Compound; Symmetry; System; Method; Remark; Energy of formation [eV/atom]
Au4Br3Cl; Imm2; -; DFT (PBEsol); -; -0.1
Fe3Cu; Pm-3m; -; DFT (PBEsol); -; 0.1
HfZrW2N4O4; Cm; -; DFT (PBEsol); -; -1.8
Ti4TaNb2Al9; Pmmm; -; r2SCAN+rVV10; doubtful: it includes the strain energy of another functional's geometry; -0.4
AgSb2AlSe5; P3m1; 2D form, 1-layer-thick film; optB88-vdW; doubtful: it includes the strain energy of another functional's geometry; -0.3
Ca2AuN; Cmcm; -; rev-vdW-DF2; doubtful: it includes the strain energy of another functional's geometry; -0.9
Cd2HfZrO6; R3; -; DFT-LDA; doubtful: it includes the strain energy of another functional's geometry; -2.7
Fe2Co3Ni3; P-4m2; -; DFT (PBE); doubtful: it includes the strain energy of another functional's geometry; 0.0
Cd3ZnTe4; Amm2; -; r2SCAN meta-GGA; -; -0.6
BaAg2SnSe4; I222; -; DFT (PBE); -; -0.7
FePt2Hg; P4/mmm; -; DFT (PBE); -; -0.1
HgZn4Te5; R3m; -; DFT (PBE); -; -0.4
Cs2NO8I; I-4m2; -; DFT (PBE); doubtful; -0.4
Sc2YAlSi4O14; C2; -; r2SCAN meta-GGA; -; -3.3
Sc2Ge2S5; P-3m1; -; rVV10; -; -1.3
Hf2RuNi; P4/mmm; -; MACE-MPA-0 (machine-learned potential); -; -0.6
ZnSnAsSb; R3m; -; PBE+D3(BJ); doubtful: it includes the strain energy of another functional's geometry; 0.0
HfGeSiN4; I212121; -; r2SCAN+rVV10; doubtful: it includes the strain energy of another functional's geometry; -1.1
InAlO3; R-3c; -; SevenNet-l3i5 (machine-learned potential); -; -2.2
BiS2; C2/m; -; DFT (PBE); -; -0.3
Bi2InSbTe6; Pm; -; PET-OMAD-S+D3(BJ) (machine-learned potential); -; -0.2
Ti2RuAl; P4/mmm; -; DFT (PBEsol); -; -0.5
Ta3HfMn2Sb2; Pm; -; SevenNet-l3i5 (machine-learned potential); -; -0.1
TaNbP2; Pmm2; -; DFT (PBEsol); -; -1.1
Pb5S3Se2; R-3m; -; DFT-LDA; doubtful: it includes the strain energy of another functional's geometry; -0.5
Co2GeSi; P21; -; DFT (PBE); -; -0.4
Sn2S3Se; Pmn21; -; PBE+D3(BJ); -; -0.5
MgZn2O3; Cmc21; -; DFT (PBEsol); -; -1.9
Bi2Sb2Se3Te3; Pm; -; PBE+D3(BJ); -; -0.2
SnPtSe4; P2/m; sheet, 1 layer; PET-MAD-S 1.6 (machine-learned potential); doubtful: it includes the strain energy of another functional's geometry; -0.4
In4AlAs5; R3m; -; PET-OMAD-S+D3(BJ) (machine-learned potential); -; -0.2
Li3NbTeS3; R3m; -; PET-OMAD-S (machine-learned potential); -; -1.0